First-principles data

When LaLuCu2O5 (Cm) is calculated with MACE-MPA-0 (machine-learned potential) (remark: doubtful: the cell and its end members may not have kept one structure), the mixing enthalpy with respect to C2/m La2Cu2O5 and C2/m Lu2Cu2O5 is 15.57 meV/atom.